Simulation summary

CH₃CH₂O on PF₃-precovered Ru(0001) (2.9 PF₃/nm²) (in-plane cell area 1.02 nm²) was studied in rev-vdW-DF2, where its Bader charge on the adsorbate (net) equals -0.41 e, its adsorption-induced work function change equals -0.51 eV and its highest harmonic wavenumber of the adsorbate equals 3021 1/cm.
Within rev-vdW-DF2, RhCl2 adsorbed on Rh(100) is found to have a Bader charge on the adsorbate (net) of -0.53 e, a work function shift on adsorption at 1 adsorbate per 1.16 nm² of -0.28 eV and a highest harmonic wavenumber of the adsorbate of 273 1/cm.